{"compound": "GeSi17C18", "space_group": "Pm", "system": "(010)-oriented surface, against: water", "method": "r²SCAN+rVV10", "depth of the valence band maximum below the vacuum level in semilocal DFT [eV]": 5.94, "electron affinity χ from a semilocal functional [eV]": 3.47}
{"compound": "Tl4Y7UCl28", "space_group": "P1", "system": "V_Cl^×, under chlorine-rich conditions", "method": "r²SCAN+rVV10", "defect formation energy [eV]": 4.3}
{"compound": "Hf5TiC6", "space_group": "C2/m", "system": "(131)-oriented surface", "method": "r2SCAN", "remark": "on (131), with the saddle 0.04 eV below the gas", "dissociative adsorption barrier of gas-phase NH3 (r2SCAN) [eV]": 0.00}
{"compound": "ordered HgSe0.25S0.75", "space_group": "Pmn21", "system": "(120)-oriented surface", "method": "r²SCAN+rVV10", "remark": "perhaps lowered by a distortion", "surface energy γ [J/m²]": 0.3}
{"compound": "NaHf2Ta4Bi2", "space_group": "Pmmm", "system": "(001)-oriented surface", "method": "r2SCAN", "surface energy γ [J/m²]": 0.2}
{"compound": "YRu2Sb", "space_group": "Fm-3m", "method": "HSE06", "calculated smallest valence-to-conduction band separation at the same k-point [eV]": 0.21, "calculated band gap in the presence of spin-orbit coupling [eV]": 0.09}
{"compound": "GaBAs2", "space_group": "Pna21", "method": "r2SCAN", "calculated energy gap [eV]": 1.1}
{"compound": "GdIn7Se20", "space_group": "P21", "method": "r²SCAN+rVV10", "bulk modulus K [GPa]": 17}
{"compound": "ordered Ba0.75Sr2.25BiI1.5Br1.5", "space_group": "P4/mmm", "method": "HSE06", "total magnetic moment per atom [μ_B/atom]": 0.0}
{"compound": "TaNF2", "space_group": "P-6m2", "method": "r²SCAN+rVV10", "bulk modulus K [GPa]": 70}
{"compound": "La4BiAs3", "space_group": "I4/mmm", "method": "r²SCAN+rVV10", "mass density [g/cm^3]": 6.58, "energy relative to competing phases [meV/atom]": 47, "cohesive energy E_c [eV/atom]": 5.24, "N(E_F) [per eV per atom]": 0.04}
{"compound": "AgAu2", "space_group": "P-3m1", "method": "r2SCAN", "total magnetic moment per atom [μ_B/atom]": 0.0}